{"formula": "BaSrNb4O12", "sg": "P2/m", "case": "+2.4% biaxial strain in the (100) plane, other dimensions held", "xc": "BEEF-vdW", "effective mass of electrons [mₑ]": 0.84}
{"formula": "PbHg2STe2", "sg": "Imm2", "xc": "DFT-PBEsol", "effective mass of electrons [mₑ]": 0.21}
{"formula": "Al4AsSb3", "sg": "Pc, No. 7", "xc": "DFT-PBEsol", "effective mass of electrons [mₑ]": 0.11}
{"formula": "Ag2HgSSiTe3", "sg": "Cm, No. 8", "xc": "TASK", "remark": "doubtful", "effective mass of electrons [mₑ]": 0.23}
{"formula": "C6H6In2Br2Se4", "sg": "P-1", "case": "at 1 GPa", "xc": "r2SCAN+D3(BJ)", "effective mass of electrons [mₑ]": 0.74}
{"formula": "Mg4SSe2Te", "sg": "C222", "case": "+1.6% uniaxial strain along [001]", "xc": "DFT-PBEsol", "effective mass of electrons [mₑ]": 0.20}
{"formula": "Li2BaNb2O7", "sg": "I4/mmm", "case": "on the lattice of Li2SrNb2O7", "xc": "DFT-PBEsol", "effective mass of electrons [mₑ]": 0.40}
{"formula": "Bi2CdRb2Sr", "sg": "P-4m2, No. 115", "xc": "DFT-HSE06", "effective mass of electrons [mₑ]": 0.08}